{"compound": "5-layer stack of MoS2 in AbA CaC AbA BaB AcA stacking", "system": "stacking order: bottom → top, anions: uppercase", "method": "rev-vdW-DF2 with spin-orbit coupling", "remark": "not checked against measurements", "mean electrostatic potential at the atomic positions in layer 2 referenced to that in layer 1 (bottom layer counted first) [mV]": 70.0, "mean electrostatic potential at the atomic positions in layer 3 referenced to that in layer 2 (bottom layer counted first) [mV]": -61.8, "mean electrostatic potential at the atomic positions in layer 4 referenced to that in layer 3 (bottom layer counted first) [mV]": -1.4, "mean electrostatic potential at the atomic positions in layer 5 referenced to that in layer 4 (bottom layer counted first) [mV]": -69.7}
{"compound": "Si40O40N18C10H14 model of amorphous SiOCN with 11 at.% hydrogen", "system": "one N2 molecule, at one cell's bottleneck, in a ring of 8 Si, 1 C, 2 N and 5 O atoms, centred 2.14 Å from the nearest atom of the undisturbed glass, closest contact N to H 2.38 Å", "method": "transition-state theory on r2SCAN+rVV10", "remark": "not checked against measurements; the glass is a bond-switching model; for the intact gas, which may also react with the glass; uncertain by an order of magnitude or more; a real film may be far more permeable", "log10(P in mol/m/s/Pa) for the given cell, dilute-gas regime, 25 °C": -20.9, "log10(P in mol/m/s/Pa) for the given cell, dilute-gas regime, 200 °C": -18.7, "log10(P in mol/m/s/Pa) for the given cell, dilute-gas regime, 400 °C": -17.5}
{"compound": "polar orthorhombic (Pca21) ZrO2 with Ca on 3.12% of the cation sites and compensating vacancies on 1.56% of the O sites", "system": "(111) film at 0% biaxial strain, one quasi-random Zr31CaO63 cell, single domain, axis 1 the long one and 3 along the polarization as counted from fluorite", "method": "LDA", "remark": "not checked against measurements", "C11 [GPa]": 384, "C22 [GPa]": 381, "C33 [GPa]": 371, "C23 [GPa]": 132, "C13 [GPa]": 131, "C12 [GPa]": 162}
{"compound": "a rearranged form of hydroxylated hexagonal La2O3(0001), with OH, after replacing 2.5 OH per nm² by Br", "system": "1.20 nm² cell", "method": "r2SCAN+rVV10", "remark": "a rebuilt layer, which a real surface needn't reach", "mean Bader charge before modification of surface La bonded to 1 Br of the added atoms [e]": 2.15, "mean atoms-in-molecules (AIM) Bader charge after the modification for surface La having 1 added Br in its coordination shell [e]": 2.13, "initial mean bond distance to back-bonded O neighbors, intact bonds, for surface La that takes up 1 added Br [Å]": 2.519, "post-modification average La–O back-bond distance (unbroken bonds) at surface La sites with 1 added Br [Å]": 2.500}
{"compound": "Si(100)-(2×1) with two H per dimer, one on each dimer atom", "system": "reaction Si-H* + HfI4 → Si-I* + HfHI3, 1.18 nm² surface unit cell", "method": "HSE06-D3(BJ)//r2SCAN+rVV10", "remark": "r2SCAN+rVV10 missed its lab check on barriers", "ΔE‡ (from the adsorbed state) [eV]": 0.89, "transition-state energy relative to the separated reactants [eV]": 0.05}
{"compound": "adlayer of NH on Si-terminated IrSi(011) (axes b < a < c)", "system": "1.57 nm² surface supercell", "method": "r2SCAN+rVV10//rev-vdW-DF2", "remark": "not checked against measurements; the surface itself rearranges; the thin slab's top layer has slid", "mean formation energy per adsorbate at 13.3 per nm², against NH3(g) and H2(g) [eV]": 0.38}
{"compound": "gas-phase dissociative electron attachment e⁻ + TaCl4(OPh) → TaCl3(OPh) + Cl⁻", "method": "B2GP-PLYP-D3(BJ)//ωB97X-D3(BJ)", "remark": "not checked against measurements", "minimum energy thermochemically required for the reaction at 0 K [eV]": 0.52}
{"compound": "gas-phase oxidative-addition pathway from RhCl(CO) + SiH2Cl2 to RhH(SiHCl2)Cl(CO)", "method": "PW6B95-D3(BJ)//ωB97X-D3(BJ)", "remark": "the same calculation in ωB97M-V missed its lab check on activation energies; a lower saddle may exist", "relative enthalpy of the triplet transition state for step 2 of 2 at 298 K (separated reactants = 0) [kJ mol⁻¹]": 46.3}
{"compound": "Gd-doped tetragonal (P42/nmc) Hf0.5Zr0.5O2 with Gd on 6.25% of cation sites and compensating vacancies on 1.56% of O sites", "system": "epitaxial constraint: polar phase (001), biaxial strain -2%, orientation of lowest energy for this phase, 1 SQS, Hf15Zr15Gd2O63", "method": "r2SCAN+rVV10", "mean BEC of Gd [e]": 4.05, "mean BEC of Hf [e]": 5.24, "mean BEC of Zr [e]": 5.40, "mean BEC of O [e]": -2.66}
{"compound": "α-quartz SiO2(0001) surface with 9.7 geminal OH groups per nm²", "system": "etch step (*O)2SiF2 + H2S(g) → (*O)SiF2(SH) + *OH (H2S breaking the Si-O back bond), 1.44 nm² supercell", "method": "r2SCAN+rVV10", "Si-S distance at the transition state (a bond that the reaction forms) [Å]": 2.27, "O-H distance at the transition state (a bond that the reaction forms) [Å]": 1.36, "scissile S–H bond length in the transition structure [Å]": 1.54, "scissile Si–O bond length in the transition structure [Å]": 1.85, "lower bound on the imaginary frequency of the transition state [cm^-1]": 985}
{"compound": "wurtzite AlN alloyed with Ca at 4.17% of the metal sites and O at 4.17% of the non-metal sites", "system": "stress-free, single Al46Ca2N46O2 special quasirandom structure, lowest-barrier path found without constraints for polarization reversal in 48 formula units", "method": "PBEsol", "remark": "not checked against measurements", "ferroelectric switching energy barrier [meV per formula unit]": 81.3}
{"compound": "the gas-phase dissociative ionization e⁻ + GeF3(OH) → GeF3 + OH⁺ + 2 e⁻", "method": "r2SCAN-D4//ωB97X-D3(BJ)", "remark": "not checked against measurements", "minimum energy thermochemically required for the reaction at 0 K [eV]": 17.21}
{"compound": "MeSO3H adsorbed on amorphous HfO2 with 6.7 OH per nm²", "system": "adsorbed as the whole molecule, 0.84 per square nanometre", "method": "ωB97M-V//r2SCAN+rVV10", "remark": "not checked against measurements; one small patch, and a learned potential made the glass; at best metastable, as a reacted form is lower in r2SCAN+rVV10", "adsorption energy (negative if bound) [eV]": -1.17}
{"compound": "a-InGaZnO4 cooled at a rate of 270 × 10¹² K/s", "system": "O atom (bonded to 2 In and 2 Zn; 3.44 Å from the defect) at an O vacancy (charge 0; the missing O was bonded to 1 In, 1 Ga and 2 Zn; nearest metals Zn at 1.7 Å, Zn at 1.7 Å, Ga at 1.7 Å, In at 2.4 Å and In at 3.4 Å)", "method": "r2SCAN", "remark": "such values missed their lab check; a learned potential made the glass; includes a lasting rearrangement of the glass", "nuclear quadrupole coupling constant C_Q of ¹⁷O [MHz]": 2.29, "electric-field-gradient (EFG) asymmetry η": 0.06}
{"compound": "monoclinic (P21/c) HfO2 with Ti on 3.12% of the cation sites", "system": "stress-free, one quasi-random Hf31TiO64 cell", "method": "r2SCAN+rVV10", "remark": "not checked against measurements", "relative energy (polar Pca2_1 phase = 0) [meV per formula unit]": -46.2}
{"compound": "AlN in the flat-layer P6_3/mmc-type hexagonal structure (planarity imposed), 25% of cation sites occupied by Sc", "system": "0 GPa, Al36Sc12N48 quasirandom supercell, single configuration", "method": "LDA", "remark": "not checked against measurements", "total energy relative to the wurtzite structure [meV per formula unit]": 66.4}
{"compound": "Zr-substituted anatase TiO2 (1 Zr on Ti sites per 8 formula units)", "system": "(001) film, 0% epitaxial strain, P-42m phase, ideal anatase axes, a ≤ b, monodomain, at constant strain and T = 0 K", "method": "LDA", "remark": "the same calculation in r2SCAN+rVV10 missed its lab check", "avg. static dielectric constant κ": 50.5, "static dielectric constant perpendicular to the film": 25.1, "static k-value in the a direction": 63.1, "static relative permittivity along the b axis": 63.1, "zero-frequency relative permittivity for E ∥ c": 25.1}
{"compound": "C DB backed by three Si atoms near the interface of SiO2 with the polar faces of 4H-SiC, interface model 4", "system": "in the 4H-SiC, 0.9 Å away from interface 2 with SiO2, C face (000-1)", "method": "HSE06", "remark": "one site in one model; this method failed its lab check", "vertical (0 → -1) level relative to the valence band maximum of 4H-SiC [eV]": 2.11, "E(q = -1, geometry of q = 0) − E(q = -1, relaxed geometry) [eV]": 0.57, "vertical (-1 → 0) level relative to the valence band maximum of 4H-SiC [eV]": 0.97, "E(q = 0, geometry of q = -1) − E(q = 0, relaxed geometry) [eV]": 0.57, "total mass-weighted displacement, 0/-1 [amu^½ Å]": 1.1}
{"compound": "Si dangling bond back-bonded to two N and one O near the Si2N2O/Si(001) interface", "system": "3.4 Å into the amorphous Si2N2O from interface 2, total charge 0, reaction: Si-H → bare Si + H on a nearby anion", "method": "HISS + transition-state theory with a kT/h prefactor", "remark": "one path at one site in one model; a route with other bond changes is lower; not checked against measurements", "log10 k_f (k_f in s⁻¹, ZPE-corrected) at 125 °C": -28.3, "log10 k_f (k_f in s⁻¹, ZPE-corrected) at 400 °C": -11.2, "base-10 logarithm of the reverse rate constant (s⁻¹) including zero-point energy at 125 °C": 8.7, "base-10 logarithm of the reverse rate constant (s⁻¹) including zero-point energy at 400 °C": 10.6}
{"compound": "non-crystalline TiO2", "system": "reaction Ti-O + H2 → Ti-H + H-O of one molecule with one Ti-O bond, at one 1.82 Å bond picked for a low product, with the attacked Ti bonded to 5 O, and the leaving O to 2 Ti at an angle of 146° to the bond, in the product", "method": "r2SCAN+rVV10", "remark": "a learned potential made the glass; other bonds change too; reducing the cations instead may be far more favourable; the attacked bond doesn't fully break", "Bader atomic charge Q of the attacked titanium centre [e]": 2.25, "QTAIM charge of the leaving O atom [e]": -1.26, "q_Bader(attacking H of the molecule) [e]": -0.48, "Bader charge q(H) of the transferred atom [e]": 0.67}
{"compound": "SiH(CH3)3 + SiH4 → CH3Si(CH3)2SiH3 + H2 (silylation, gas phase)", "method": "CCSD(T)//ωB97X-D3(BJ)", "remark": "not checked against measurements", "enthalpy change from reactants to products at 298 K [kJ mol⁻¹]": 17.7}
{"compound": "GaN in the flat-layer P6_3/mmc-type hexagonal structure (planarity imposed), 8.33% of cation sites occupied by Sc", "system": "in-plane lattice fixed to that of wurtzite (0001) at -3% biaxial strain, one Ga44Sc4N48 special quasirandom structure", "method": "PBEsol", "remark": "not checked against measurements", "lattice parameter a [Å]": 3.114, "c [Å]": 5.863}
{"compound": "isolated Rb⁰–Ir⁰ atom pair", "system": "lowest-lying state found, central collision (b = 0), energy in the centre-of-mass frame", "method": "scalar-relativistic LDA", "remark": "not checked against measurements; lacks spin-orbit coupling, which matters here", "distance of closest approach at 1 eV [Å]": 1.844, "distance of closest approach at 3 eV [Å]": 1.755, "distance of closest approach at 10 eV [Å]": 1.605, "distance of closest approach at 30 eV [Å]": 1.413, "distance of closest approach at 100 eV [Å]": 1.168}
{"compound": "SiC", "space_group": "F-43m, #216", "system": "C-site N at the (111) ISF, charge q = +1, vs. the same site in the bulk on the polar fault's lower-energy side", "method": "PBEsol on rescaled r2SCAN geometries (VASP)", "remark": "not checked against measurements; uncertain by about 0.01 eV from the potential step across the fault", "relative energy of the site in a hexagonally stacked layer 0.3 Å from the fault centre towards the anion-terminated face [eV]": 0.181, "E_seg (hexagonal stacking, 2.2 Å from the fault midplane toward the cation face) [eV]": 0.044, "site energy at 4.7 Å from the fault center toward the cation face (cubic stacking) [eV]": 0.007}
{"compound": "gaseous Se(CF3)2", "system": "name: bis(trifluoromethyl)selenium", "method": "r2SCAN-D4//ωB97X-D3(BJ)", "remark": "not checked against measurements", "adiabatic IP [eV]": 9.90, "adiabatic electron affinity [eV]": 0.94, "anion vertical detachment energy [eV]": 2.65}
{"compound": "gaseous ethyldimethylamine (NEtMe2)", "system": "C atom (bonded to 3 H and C), isolated gas-phase molecule", "method": "RPBE ΔSCF on r2SCAN+rVV10 geometries", "C 1s BE (vs. E_vac, one-point calibration to experiment) [eV]": 290.47, "C 1s CLS relative to C coordinated to 4 H in an isolated CH4 molecule [eV]": -0.37}
{"compound": "Mo3Al", "space_group": "Pm-3n", "system": "jump of one host Mo atom into a neighboring Mo vacancy, 2.47 Å jump with fractional vector 0.5, 0, 0", "method": "r2SCAN + a wind-force scattering model", "remark": "this method missed its lab check; the calculated sign isn't robust; its sign is often wrong in transition metals", "electromigration wind-force coefficient K, Z*_wind × ρ, with j parallel to the jump vector (negative = force in the direction of electron flow) [micro-ohm cm]": -107}
{"compound": "Al/F co-substituted rutile TiO2 (1 Ti-site Al and 1 O-site F per 16 f.u.)", "system": "most stable arrangement identified, unstressed, Cm (No. 8), ideal rutile frame with a ≤ b, mechanically clamped monodomain at 0 K", "method": "r2SCAN+rVV10 with PBEsol's Born charges and ε∞", "remark": "this method missed its lab check; the cell is polar, so this may be a frozen ferroelectric's response; undoped rutile TiO2 comes out much too soft", "avg. static dielectric constant κ": 206, "static k-value in the a direction": 146, "static relative permittivity along the b axis": 146, "zero-frequency relative permittivity for E ∥ c": 325}
{"compound": "[La(C3H2O4)(H2O)8]⁺ cation in water", "system": "capped square antiprismatic, singlet, ligand bound by 1 carboxyl O; ligand, in any protonation state: malonate", "method": "B3LYP-D4/C-PCM with no outer waters", "length of the bond between La and the carboxyl O of the ligand [Å]": 2.571, "r_min(La–O_water) [Å]": 2.639, "length of the longest lanthanum–water bond [Å]": 2.682}
{"compound": "non-crystalline Si2N2O", "system": "reaction Si-O + NH3 → Si-NH2 + H-O of one molecule with one Si-O bond, product state for one representative 1.61 Å bond, attacked Si coordinated to 1 O and 3 N, leaving O coordinated to 2 Si at 163° to that bond", "method": "r2SCAN+rVV10", "remark": "a learned potential made the glass; other bonds change too", "Bader atomic charge Q of the attacked silicon centre [e]": 3.06, "QTAIM charge of the leaving O atom [e]": -1.44, "QTAIM charge of the molecule's N atom [e]": -1.71, "Bader charge q(H) of the transferred atom [e]": 0.62}
{"compound": "wurtzite GaN with In on 4.17% of the cation sites", "system": "stress-free, one quasi-random Ga46In2N48 cell, lowest unconstrained path found for polarization reversal in 48 formula units", "method": "HSE06 on r2SCAN+rVV10 geometries", "calculated bandgap energy (at the transition state) [eV]": 2.94}
{"compound": "gaseous IrI", "method": "PBE0-D3(BJ)", "remark": "spin-orbit coupling is treated only roughly", "molecular dipole moment [D]": 2.31, "HOMO level [eV]": -6.67, "calculated E_gap (HOMO-LUMO) [eV]": 3.28, "E_ZPVE [kJ mol⁻¹]": 1.3, "S° at T = 298 K [J/(mol K)]": 275, "harmonic frequency of the strongest IR band [cm^-1]": 223}